Crystal; Symmetry; Functional; ΔH_f [eV atom⁻¹]
AgC2Sb; Immm; r²SCAN+rVV10; 0.31
niobium nickel phosphide (Nb2Ni3P4); P2/m, #10; r²SCAN+rVV10; -0.72
BaMgSn2Se6; C2/m; r2SCAN meta-GGA; -1.02
Zn4B6O13; I-43m; r2SCAN meta-GGA; -2.29
Bi2VTe5; P-1; r²SCAN+rVV10; -0.32
Ti5CO5; C2/m; r²SCAN+rVV10; -2.71
intermetallic Fe2AlSn; P-3m1, #164; r2SCAN meta-GGA; -0.11
CoGe2; Cmce; r2SCAN meta-GGA; -0.01
Be6BO6N; R3m, #160; r2SCAN meta-GGA; -2.69
Ti3Nb5S12; P321; r2SCAN meta-GGA; -1.48
hafnium zirconium tin oxide (HfZrSnO5); Cmc21, #36; r²SCAN+rVV10; -2.99
cobalt iridium sulfide (CoIr2S5); Pmn21, #31; r²SCAN+rVV10; -0.49
strontium silver fluoride (Sr2AgF7); C2/c, #15; r2SCAN meta-GGA; -3.03
Cd3Cr9S16; P-4m2; r2SCAN meta-GGA; -1.00
SrBC2; P21/c, #14; r²SCAN+rVV10; -0.28
intermetallic Ru2Cu3; P-3m1, #164; r2SCAN meta-GGA; 0.04